DFT results

| Compound | Symmetry | System | Functional | DOS near EF (about ±0.2 eV) [states/eV per atom] | Spin polarization near the Fermi level [%] | Largest atomic spin magnetic moment [μ_B] |
|---|---|---|---|---|---|---|
| FeCo5Ni2 | I4/mmm | (100) surface, 5.2 Å film | r2SCAN | 0.791 | -63.85 | 3.192 |